Computed values

* amorphous SiO2 with 4.1 OH per nm², HfI4 adsorbed, 1.45 nm² cell, gas at 10 Pa: transition-state theory on optB88-vdW//r2SCAN+rVV10 (remark: not checked against measurements; one patch of a glass that a learned potential made; the reference surface relaxed to a lower form; the slab has a lower form) log10(θ) at adsorption-desorption equilibrium for the intact molecule, 250 °C, reactions ignored -2.4